Calculated properties

CoSbO<sub>4</sub> (I-4m2), (100) in-plane biaxial strain of +1.6% by DFT-PBE => volume 12.3 Å³/atom
Ga<sub>3</sub>N<sub>2</sub>P (P3m1), (0001) in-plane biaxial strain of -3% by PET-OMAD-S (machine-learned potential) => volume 13.3 Å³/atom
La2SbBi (R-3m) by PET-OMat-S (machine-learned potential) => volume 36.0 Å³/atom
NaLiGe2Ta2O10 (C2), at 4 GPa by DFT (LDA) => volume 11.5 Å³/atom